Simulation summary

Formula & Space group & Case & Method & Remark & Result & experiment \\
\hline
ordered BiSbSe$_{0.5}$S$_{0.5}$Te$_{2}$ & - & 2D form & DFT (PBE) & - & formation energy -0.23 eV per atom & - \\
B33 ZrNi & Cmcm, orthorhombic & (010) slab, 20.0 Å film & DFT (PBE) & - & density of states within about 0.2 eV of the Fermi level 0.870 states/eV per atom & - \\
CdMgSSe & R3m & (11-20) surface, 6.3 Å film & HSE06@PBE & - & electron affinity 3.59 eV & - \\
rhombohedral magnesium metasilicate & R32, rhombohedral & - & DFT (PBE) & - & static dielectric constant 11.2 & MgSiO3 (phase not stated): static permittivity = 6 (ceramic, at 1 MHz) \\
BaMg2 & P63/mmc & (10-10) surface, 16.8 Å film & AM05 & doubtful: it includes the strain energy of another functional's geometry & surface energy 0.67 J/m² & - \\
trigonal Hg$_{2}$SSe & P3m1, trigonal & (11-20) slab, 4.3 Å film & PBEsol+D3 & - & electron affinity 3.89 eV & - \\
orthorhombic NiAg$_{2}$Al$_{5}$ & Pmm2, orthorhombic & (110) slab, 7.0 Å film & DFT (PBEsol) & - & surface energy 0.77 J/m² & - \\
trigonal Ga$_{3}$PAs$_{2}$ & P3m1, trigonal & C substitutional on P (C$_\text{P}$), 1 in 4 & PBE+D3(BJ) & - & calculated widest gap near the Fermi level 0.383 eV; calculated gap between filled and empty levels 0.000 eV & - \\